Crystal, Space group, Case, Functional, Remark, Result
InPt₂Y, "P2₁/m, #11", "(010) slab, 8.7-Å-thick slab", WC, -, WF 3.9 eV
Ru₂SrGeAs, "I4mm, #107", -, DFT (PBEsol), -, cell volume per atom 19 Å3/atom
HgCd₄SeTe₄, "Cm, #8", "(010) slab, 9.1-Å-thick slab", TM, -, electron affinity 4.0 eV
CuAg₂Co, "Cm, #8", "Zn(Cu), site fraction 1/9", BEEF-vdW, -, density of states N(E) averaged over approximately EF ± 0.4 eV 0.702 states/eV per atom; spin polarization P close to the Fermi level -58.00 %; cell spin magnetic moment 14.65 μB; largest single-site spin moment (m_max) 1.762 μB
PdTiSi, "Pnma, #62", "(010) slab, 7.5-Å-thick slab", DFT (r2SCAN), -, average nearest-neighbor distance ⟨dNN⟩ 2.443 angstrom; geometric slab thickness excluding atomic radii 5.842 angstrom; shortest interatomic distance d_min 2.362 angstrom
InCa₃O, "P6₃/mmc, #194", -, MACE-MPA-0 (machine-learned potential), -, bulk modulus B 36 GPa
Sr2PbSnO6, P21/c, "Bi substituting for Pb, 1 in 4", DFT (r2SCAN), -, substitution energy 0.1 eV
Y2AuP2O, C2/m, "Cl substituting for O, 1 in 6", hybrid DFT (HSE06), -, density of states N(E) averaged over approximately EF ± 0.4 eV 0.133 states/eV per atom
Mg3Cd4S6Se, Cm, "neutral Cd vacancy (site 4 of 4), 28-atom cell", DFT (LDA), "doubtful: the moment doesn't fit the electron count, so bands are partly filled on this k-mesh", cell spin magnetic moment 1.446 μB; largest single-site spin moment (m_max) 0.246 μB
InAu₅, "P2/m, #10", "(110) slab, 8.5-Å-thick slab", r2SCAN+D3(BJ)+SOC, -, computed energy gap 0.0 eV
SnZn₃Ca₄, "R-3m, #166", -, HISS, -, density of states N(E) averaged over approximately EF ± 0.2 eV 0.531 states/eV per atom
Ru₄NbTi₃, "P4/mmm, #123", -, r2SCAN+rVV10, -, cell volume per atom 15 Å3/atom